formula  space group  case  method  remark  substitution energy E_sub [eV]
trigonal HfZr2S2Se4  #156  phosphorus substituting for selenium (P_{Se}) (site 3 of 4), 1 out of 16  DFT (PBE)  doubtful: it includes the strain energy of another functional's geometry  2.15
rhombohedral ordered Cd0.25Zn0.75O  #160  aluminum substituting for zinc (Al_{Zn}) (site 2 of 3), 1 out of 12  DFT (PBEsol)  doubtful: it includes the strain energy of another functional's geometry  -3.31
rhombohedral cadmium platinum fluoride CdPtF6  #148  tin substituting for platinum (Sn_{Pt}), 1 out of 4  DFT (PBE)  -  -5.56
triclinic In6P5As  #1  sulfur substituting for phosphorus (S_{P}) (site 4 of 5), 1 out of 10  DFT (PBE)  doubtful  -0.07